Hf<sub>5</sub>Sn<sub>4</sub> (P6<sub>3</sub>/mcm, hexagonal) by DFT (r2SCAN) => net spin moment 0.0 μ_B/atom
Y10CoAl3 (P63/mmc) by r2SCAN+rVV10 => shear modulus 22 GPa, Young modulus 58 GPa
Pb<sub>4</sub>Bi<sub>2</sub>Se<sub>7</sub> (R-3m, rhombohedral) by DFT (r2SCAN) => calculated bandgap energy 0.8 eV
YPdAg<sub>2</sub> (I4/mmm, tetragonal) by DFT (r2SCAN) => compression modulus 101 GPa
Al<sub>3</sub>GeCN<sub>3</sub> (Pm, monoclinic), (001)-oriented surface by DFT (r2SCAN) (remark: may be polar) => E<sub>surf</sub> 2.0 J/m2
Ba<sub>2</sub>Pt<sub>3</sub> (Cmce, orthorhombic) by DFT (r2SCAN) => compression modulus 77 GPa
Zr<sub>4</sub>CuO<sub>2</sub> (Cmcm, orthorhombic) by DFT (PBEsol) => formation energy per atom -1.7 eV per atom
Cu2InBS4 (I-42m) by DFT (r2SCAN) => crystallographic density D<sub>x</sub> 4.59 g/cm³, decomposition energy ΔE<sub>d</sub> (compound minus competing phases) 20 meV/atom, E<sub>coh</sub> 4.04 eV per atom